DFT results

Task: estimate the HISS result for the Lu_In defect in fluorite-type AuIn2 (1/16 substitution).
Answer: density of states within about 0.4 eV of the Fermi energy 0.277 states/eV per atom

Task: estimate the AM05 result for the W_Cu defect in B2 PdCu (Pm-3m, No. 221) (1/16 substitution).
Answer: density of states within about 0.4 eV of the Fermi energy 0.466 states/eV per atom

Task: estimate the LDA result for Ba2NiPtGe6 (Amm2, No. 38).
Answer: density of states within about 0.4 eV of the Fermi energy 0.357 states/eV per atom

Task: estimate the r²SCAN result for the V_Cu⁰ defect in Ti5Cu2Al3 (P-1, No. 2) (cell size N_atoms = 30).
Answer: density of states within about 0.4 eV of the Fermi energy 0.898 states/eV per atom